Simulation summary

## O vacancy decorated with 2 H atoms near the amorphous Al2O3/amorphous SiO2 interface, 1.2 Å into the a-Al2O3 from interface 1
HISS results
remark: one site in one model; shallow levels aren't counted; the passivant doesn't stay bonded at the defect; a nearby site is lower; a lower state of another sort isn't counted; includes a wider rearrangement of the stack
stable charge state at the a-Al2O3 VBM: 4 e
most stable charge state when EF lies at the CBM of a-Al2O3: 0.00 e

## amorphous Si3N4 with surface densities of 4.3 NH2 and 4.3 NH per nm², reaction N-H* + MoCp2H2 → N-MoH2(C5H5)* + CpH (MoCp2H2 = bis(cyclopentadienyl)dihydridomolybdenum), lateral cell area: 1.16 nm²
optB88-vdW//r²SCAN+rVV10 results
remark: r2SCAN+rVV10 missed its lab check on barriers; its edge-sharing tetrahedra may be unusually reactive; one patch of a glass that a learned potential made; the slab has a lower form
activation energy Ea referenced to the adsorbed state: 2.08 eV
ETS relative to the separated reactants: 1.12 eV